Calculated properties

| Formula | Symmetry | Theory | Volume [Å³/atom] |
|---|---|---|---|
| Zn₄TeSe₃ | R3m, no. 160 | r²SCAN | 24.1 |
| RbH₃P₂O₆ | P-1, no. 2 | r2SCAN+rVV10 | 12.8 |
| YNiAl₅ | P4/mmm, no. 123 | r²SCAN | 17.2 |
| CaV₃O₈ | C2/m, no. 12 | HSE06 | 13.4 |